Computed values

Q: What does HSE06 give for Bi3Zn2Ta3O14 in R-3m, no. 166?
A: The atomic volume is 13 A^3/atom.